Computed values

## underdense amorphous InGaZnO<sub>4</sub> of density 5.53 g/cm³, Ga atom (with a share of the trapped electrons; neighbours O at 1.88, 1.91 and 1.93 Å; nearest metal In at 2.62 Å; 3.0 Å from the defect) at interstitial H (charge -1; as a hydroxyl; nearest metals Ga at 2.6 Å, Ga at 2.7 Å, Zn at 2.8 Å, In at 2.9 Å and In at 3.0 Å)
r2SCAN ΔSCF results
remark: not checked against measurements; a learned potential made the glass; metals trap two of the electrons, and in HSE06 such forms are almost never as stable as charge +1; includes a lasting rearrangement of the glass; without the cell's charged background, about 0.2 eV higher per unit of positive charge
core-level Ga 2p binding-energy shift (relative to its element's mean in the defect-free film): -0.30 eV